fluorite CdF2 [Fm-3m]; r²SCAN + spin-orbit coupling; valence spin splitting: 0.00 meV; valence spin splitting coefficient α: 0.00 eV Å; conduction spin splitting: 0.00 meV; conduction spin splitting coefficient α: 0.00 eV Å
GaLa₂NaS₅ [Cmc2₁, No. 36]; r²SCAN + spin-orbit coupling; valence spin splitting: 0.00 meV; conduction spin splitting: 0.00 meV
Cs₂SiCl₅F [I4mm, No. 107]; r²SCAN + spin-orbit coupling; valence spin splitting: 0.00 meV; conduction spin splitting: 0.00 meV
TlPdZrLi [F4̄3m, No. 216]; r²SCAN + spin-orbit coupling; valence spin splitting: 12 meV; conduction spin splitting: 21 meV; conduction spin splitting coefficient α: 0.38 eV Å
Cs2AgScCl6 [Fm-3m]; r²SCAN + spin-orbit coupling; valence spin splitting: 0.00 meV; valence spin splitting coefficient α: 0.00 eV Å; conduction spin splitting: 0.00 meV; conduction spin splitting coefficient α: 0.00 eV Å
LuI₃O₉ [P2₁/c, No. 14]; r²SCAN + spin-orbit coupling; valence spin splitting: 0.00 meV; valence spin splitting coefficient α: 0.00 eV Å; conduction spin splitting: 0.00 meV; conduction spin splitting coefficient α: 0.00 eV Å
LuSeCl [Pmmn, No. 59]; r²SCAN + spin-orbit coupling; valence spin splitting: 0.00 meV; valence spin splitting coefficient α: 0.00 eV Å; conduction spin splitting: 0.00 meV; conduction spin splitting coefficient α: 0.00 eV Å
MgBaSbF [P4/nmm, No. 129]; r²SCAN + spin-orbit coupling; valence spin splitting: 0.00 meV; valence spin splitting coefficient α: 0.00 eV Å; conduction spin splitting: 0.00 meV; conduction spin splitting coefficient α: 0.00 eV Å
Cs₃BiAs₂O₈ [P3̄m1, No. 164]; r²SCAN + spin-orbit coupling; valence spin splitting: 0.00 meV; valence spin splitting coefficient α: 0.00 eV Å; conduction spin splitting: 0.00 meV; conduction spin splitting coefficient α: 0.00 eV Å
Pb₂BaO₂Te [P2₁/m, No. 11]; r²SCAN + spin-orbit coupling; valence spin splitting: 0.00 meV; valence spin splitting coefficient α: 0.00 eV Å; conduction spin splitting: 0.00 meV; conduction spin splitting coefficient α: 0.00 eV Å
RbBiSe2 [R-3m]; r²SCAN + spin-orbit coupling; valence spin splitting: 0.00 meV; valence spin splitting coefficient α: 0.00 eV Å; conduction spin splitting: 0.00 meV; conduction spin splitting coefficient α: 0.00 eV Å
Na₃H₂F [C2/c, No. 15]; r²SCAN + spin-orbit coupling; valence spin splitting: 0.00 meV; valence spin splitting coefficient α: 0.00 eV Å; conduction spin splitting: 0.00 meV; conduction spin splitting coefficient α: 0.00 eV Å